Compound & Symmetry & Case & Functional & Remark & Result \\
\hline
monoclinic InGaZnO₄ (indium gallium zinc oxide) & P2/m, No. 10 & Ag_{Ga} defect, chemically ordered cations, lowest-energy relaxed structure in each charge state & DD-r2SCAN & the supercell may bias an open shell's anisotropy; not checked against measurements & gradient of formation energy against tensile biaxial strain, (001) plane, charge -1, p-type limit (EF at VBM) -201 meV/%; strain coefficient of the formation energy for uniaxial stress along [100], tension positive, charge state q = -1, EF = VBM -34 meV/% \\
β-trisilicon tetranitride & - & Pd_{Si} defect, lowest formation energy configuration for each q & HSE06 hybrid DFT & the spin is unsure; the supercell may bias an open shell's anisotropy; not checked against measurements & gradient of formation energy against tensile biaxial strain, (001) plane, charge -1, p-type limit (EF at VBM) -265 meV/%; lowest slope of formation energy vs. tensile strain among defect orientations, uniaxial stress along [100], charge -1, Fermi level at the valence band maximum -121 meV/%; max ∂E_form/∂ε for [100] uniaxial stress, tension positive, maximum taken over orientations, charge state q = -1, εF = VBM -35 meV/% \\
orthorhombic Si₂N₂O (disilicon dinitride oxide) & Cmc2₁, No. 36 & V_{N} defect, lowest formation energy configuration for each q & r2SCAN meta-GGA & the same atoms are lower as another defect; the supercell may bias an open shell's anisotropy; not checked against measurements & dE_f/dε for biaxial strain in the (001) plane, tension positive, q = 0 -42 meV/%; strain derivative of the defect formation energy under uniaxial tension along [100], charge state 0 6 meV/% \\
bixbyite In2O3 & Ia-3 & Ni on In's site, in its lowest form at each charge & DD-r2SCAN & the supercell may bias an open shell's anisotropy; not checked against measurements & min. slope of formation energy vs. (001) biaxial tensile strain across orientational variants of the defect, charge 0 74 meV/%; (dE_f/dε_∥)_max over orientations, (001) biaxial strain, tension positive, q = 0 124 meV/%; strain derivative of the defect formation energy for uniaxial stress along [110] (tensile strain positive), charge state 0, minimum over defect orientations 5 meV/%; maximum ∂E_form/∂ε over orientations, uniaxial tension along [110] with lateral relaxation, charge state 0 79 meV/% \\